Q: What does rev-vdW-DF2 give for an ordered monolayer of the alkyne C20H38 (R-C≡CH → RCC* + ½ H2, R = octadecyl) on bare Au(111) (4.58 molecules per nm², 1 per cell) (remark: this kind of calculation missed its lab check; without the herringbone reconstruction)?
A: The SAM thickness (uncoated surface's top atom to molecules' top atom, H atoms excluded) is 20.3 angstrom.

Task: estimate the rev-vdW-DF2 result for an ordered monolayer of the phosphonic acid C8H19O3P (R-PO(OH)2 → RPO3H* + ½ H2, R = octyl) on bare Ru(0001) (3.97 molecules per nm², 1 per cell) (remark: this kind of calculation missed its lab check).
Answer: SAM thickness (uncoated surface's top atom to molecules' top atom, H atoms excluded) 10.3 angstrom